DFT results

Calculations on F6K2Sn [No. 164] with r²SCAN yield a magnetization M of 0.00 μ_B/atom.